{"formula": "amorphous SiO2 with 4.1 OH per nm²", "case": "reaction O-H* + O-In(OH)2* → (O)2In(OH)* + H2O (condensation; following O-H* + InMe3 → O-InMe2* + CH4 and then O-InMe2* + H2O → O-InMe(OH)* + CH4 and then O-InMe(OH)* + H2O → O-In(OH)2* + CH4; the grafted In is bonded to one O and one OH of the surface), 1.45 nm² cell", "xc": "transition-state theory on RPBE//r2SCAN+rVV10", "remark": "not checked against measurements; one patch of a glass that a learned potential made; the products lie above the transition state", "log_10 of the elementary rate constant k in s⁻¹ for passage over the barrier at T = 100 °C": 11.8, "log_10 of the elementary rate constant k in s⁻¹ for passage over the barrier at T = 200 °C": 12.0, "log_10 of the elementary rate constant k in s⁻¹ for passage over the barrier at T = 300 °C": 12.1, "log_10 of the elementary rate constant k in s⁻¹ for passage over the barrier at T = 400 °C": 12.2}
{"formula": "β-Si3N4(0001) with 6.0 NH2 and 6.0 NH per nm²", "case": "etch step (*N)2(*NH)HfF + HF(g) + H2O(g) → (*N)2HfF2···*NH2 + H2O(g) (HF adding across the Hf-N back bond (to *NH), with H2O as the proton's relay; Hf in place of the reacting Si atom; the site also has a dative bond to *NH), 1.50 nm² cell", "xc": "transition-state theory on rev-vdW-DF2//r2SCAN+rVV10", "remark": "r2SCAN+rVV10 missed its lab check on barriers", "log10(k/s⁻¹) for barrier crossing from the adsorbed state at 25 °C": 3.2, "log10(k/s⁻¹) for barrier crossing from the adsorbed state at 250 °C": 7.5, "log10(k/s⁻¹) for barrier crossing from the adsorbed state at 600 °C": 9.8}
{"formula": "otherwise clean Si(001)-2×1 with one Ge atom in the nearest like top site not bonded to the site", "case": "reaction SiH2Cl* → SiH2* + Cl* (decomposition of an adsorbed fragment; the group's Cl moves to a surface Si atom that is three or more bonds from its site, and its Si atom bonds to a surface Si atom that is two bonds from its site) at the two atoms of one dimer (Si-SiH2Cl and Si-Cl), 2.36 nm² slab cell", "xc": "transition-state theory on rev-vdW-DF2//r2SCAN+rVV10", "remark": "r2SCAN+rVV10 missed its lab check on barriers; a state with two lone dangling bonds may have a lower, spin-polarized form; the reference surface relaxed to a lower form", "log10 of the rate coefficient for crossing the barrier, in s⁻¹, at 400 °C": 8.4, "log10 of the rate coefficient for crossing the barrier, in s⁻¹, at 600 °C": 9.2, "log10 of the rate coefficient for crossing the barrier, in s⁻¹, at 800 °C": 9.7, "log10 of the rate coefficient for crossing the barrier, in s⁻¹, at 1000 °C": 10.1}
{"formula": "otherwise uncovered germanium (001) surface with 2×1 periodicity", "case": "reaction PCl2* → PCl* + Cl* (decomposition of an adsorbed fragment; the group's Cl moves to a surface Ge atom that is two bonds from its site, and its P atom bonds to a surface Ge atom that is bonded to its site) at neighbouring atoms of two dimers in one row (Ge-PCl2 and Ge-Cl), 2.56 nm² slab cell", "xc": "transition-state theory on rev-vdW-DF2//r2SCAN+rVV10", "remark": "r2SCAN+rVV10 missed its lab check on barriers; a spin crossing wasn't calculated", "log10 of the rate coefficient for crossing the barrier, in s⁻¹, at 300 °C": 7.8, "log10 of the rate coefficient for crossing the barrier, in s⁻¹, at 400 °C": 8.5, "log10 of the rate coefficient for crossing the barrier, in s⁻¹, at 500 °C": 9.1}
{"formula": "stepped Si(001)-(2×1) (rebonded SB steps, otherwise clean)", "case": "reaction BH2* → BH* + H* (decomposition of an adsorbed fragment; the group's H moves to a surface Si atom that is three or more bonds from its site, and its B atom bonds to a surface Si atom that is two bonds from its site) at two neighbouring rebonded atoms at a step's foot (Si-BH2 and Si-H), 4.73 nm² slab cell", "xc": "transition-state theory on rev-vdW-DF2//r2SCAN+rVV10", "remark": "r2SCAN+rVV10 missed its lab check on barriers; a bare dimer is flat rather than buckled in some state; a spin crossing wasn't calculated; its electronic state is in doubt; the steps were kept buckled, though a level form with spins is lower in some methods; the surface rearranged as it relaxed", "log10 of the rate coefficient for crossing the barrier, in s⁻¹, at 400 °C": -2.3, "log10 of the rate coefficient for crossing the barrier, in s⁻¹, at 600 °C": 1.3, "log10 of the rate coefficient for crossing the barrier, in s⁻¹, at 800 °C": 3.6, "log10 of the rate coefficient for crossing the barrier, in s⁻¹, at 1000 °C": 5.2}